Computed values

an SnS-type monolayer of GeS, uniform polarization reversal at fixed lattice by GGA-PBEsol (remark: not checked against measurements) -> barrier to polarisation reversal 92.61 meV per 4-atom cell